Computed values

## In2AsSb(100) (P4/nmm, tetragonal), slab thickness = 11.3 Å
GGA-PBEsol results
nearest-neighbor distance averaged over all atoms: 2.795 Å
slab thickness between the outermost nuclei: 9.118 Å
minimum nearest-neighbour distance: 2.658 Å

## Zr-In compound Zr2In (C2/m, monoclinic), (001) facet, slab thickness = 6.9 Å
r²SCAN results
nearest-neighbor distance averaged over all atoms: 3.064 Å
slab thickness between the outermost nuclei: 4.889 Å
minimum nearest-neighbour distance: 3.028 Å

## HfTiS2Se2 (C2/m, monoclinic), 2D sheet, 4 layers thick
HSE06+D3 results
nearest-neighbor distance averaged over all atoms: 2.487 Å
thickness between the outermost atoms: 21.57 Å
avg. interlayer spacing: 6.148 Å

## Hf2CoSn (P21/m), (010) surface, 3.6 Å film
r²SCAN results
nearest-neighbor distance averaged over all atoms: 2.447 Å
slab thickness between the outermost nuclei: 2.335 Å
minimum nearest-neighbour distance: 2.303 Å

## titanium molybdenum nitride Ti4MoN4 (I4/m, tetragonal), (100) facet, slab thickness = 6.6 Å
r²SCAN results
nearest-neighbor distance averaged over all atoms: 1.993 Å
slab thickness between the outermost nuclei: 5.995 Å
minimum nearest-neighbour distance: 1.939 Å

## Ba2Pd6AlSb (R-3m), (11-20) surface, 6.8 Å film
r²SCAN results
nearest-neighbor distance averaged over all atoms: 2.644 Å
minimum nearest-neighbour distance: 2.483 Å

## Ni-Al compound NiAl5 (P4/mmm, tetragonal), (110) facet, slab thickness = 9.9 Å
r²SCAN results
nearest-neighbor distance averaged over all atoms: 2.610 Å
slab thickness between the outermost nuclei: 8.082 Å
minimum nearest-neighbour distance: 2.366 Å

## Zr2CoGe (P21/m), (001) surface, 13.7 Å film
r²SCAN results
nearest-neighbor distance averaged over all atoms: 2.538 Å
slab thickness between the outermost nuclei: 12.31 Å
minimum nearest-neighbour distance: 2.414 Å

## Rh-Co-Ni compound Rh4CoNi5 (C2/m, monoclinic), (100) facet, slab thickness = 6.4 Å
r²SCAN results
nearest-neighbor distance averaged over all atoms: 2.450 Å
slab thickness between the outermost nuclei: 4.966 Å
minimum nearest-neighbour distance: 2.380 Å

## HfPtS3Se (Pm, monoclinic), 2D sheet, layer number N = 1
HSE06+D3 results
nearest-neighbor distance averaged over all atoms: 2.426 Å
thickness between the outermost atoms: 3.022 Å
lattice parameter along the a axis: 3.595 Å
length of lattice vector b: 5.993 Å

## Hf2ZnSi, (010) film, about 9 Å thick (on the ordered crystal's own axes), with Hg for the outermost Zn
GGA-PBEsol results
nearest-neighbor distance averaged over all atoms: 2.592 Å
thickness between the outermost atoms: 8.454 Å
substituent–host NN distance in the slab: 2.829 Å

## Nb-Ni compound NbNi (P4/mmm, tetragonal), (110) facet, slab thickness = 5.7 Å
r²SCAN results
nearest-neighbor distance averaged over all atoms: 2.621 Å
slab thickness between the outermost nuclei: 3.881 Å
minimum nearest-neighbour distance: 2.573 Å

## La4Zn3Ga (R-3m), (11-20) surface, 13.1 Å film
r²SCAN results
nearest-neighbor distance averaged over all atoms: 3.166 Å
minimum nearest-neighbour distance: 3.138 Å

## Ca-Pt-Al compound CaPtAl (Pnma, orthorhombic), (100) facet, slab thickness = 10.6 Å
r²SCAN results
nearest-neighbor distance averaged over all atoms: 2.654 Å
slab thickness between the outermost nuclei: 9.748 Å
minimum nearest-neighbour distance: 2.415 Å

## hexagonal perovskite RbCoCl3(11-20) (P63/mmc, hexagonal), slab thickness = 6.9 Å
HSE results
nearest-neighbor distance averaged over all atoms: 2.602 Å
slab thickness between the outermost nuclei: 6.509 Å
minimum nearest-neighbour distance: 2.384 Å

## Co-Pt compound Co2Pt (Pnma, orthorhombic), (100) facet, slab thickness = 10.3 Å
r²SCAN results
nearest-neighbor distance averaged over all atoms: 2.466 Å
slab thickness between the outermost nuclei: 9.115 Å
minimum nearest-neighbour distance: 2.385 Å